Computed values

When Fe7N (C2/m, no. 12) is calculated with r2SCAN, from the Fermi surface, the mean plasma frequency is 3.32 eV.